Q: What does HSE06 on r2SCAN geometries give for an O atom (bonded to 1 In, 1 Ga and 1 Zn; to 1 In and 2 Ga without the defect; 2.22 Å from the defect) at an O vacancy (charge +2; the missing O was bonded to 3 In and 1 Zn; nearest metals Zn at 1.7 Å, In at 2.2 Å, In at 2.3 Å, Ga at 3.1 Å and Ga at 3.3 Å) in amorphous InGaZnO4 (remark: such values missed their lab check; a learned potential made the glass; includes a lasting rearrangement of the glass)?
A: The quadrupole coupling C_Q of ¹⁷O is -4.49 MHz.